{"compound": "TiAlN₂", "space_group": "I4₁/amd", "system": "Cr substituting for Al, chemically ordered alloy", "method": "PBEsol on r2SCAN geometries", "local magnetic moment on Cr [Bohr magnetons]": 1.21}
{"compound": "Mo₂C (dimolybdenum carbide)", "space_group": "Pbcn", "system": "Cr diffusion via vacancies, Mo-site substitution plus Mo vacancy, a < c < b cell convention", "method": "RPBE on r2SCAN geometries", "magnetic moment of the chromium atom in the minimum-energy configuration [Bohr magnetons]": 1.29}
{"compound": "HfN (hafnium nitride)", "space_group": "Fm3̄m", "system": "Cr substituting for Hf", "method": "RPBE on r2SCAN geometries", "local magnetic moment on Cr [Bohr magnetons]": 2.87}
{"compound": "HfB₂ (hafnium diboride)", "space_group": "P6/mmm", "system": "one excess Cr atom, occupying a B site after displacing its B atom", "method": "optB86b-vdW on r2SCAN geometries", "local magnetic moment on Cr [Bohr magnetons]": 1.03}
{"compound": "CoSi₂ (cobalt disilicide)", "space_group": "Fm3̄m", "system": "Cr diffusion via vacancies, replacing cobalt, with a cobalt-site vacancy as its partner", "method": "optB86b-vdW on r2SCAN geometries", "magnetic moment of the chromium atom in the minimum-energy configuration [Bohr magnetons]": 0}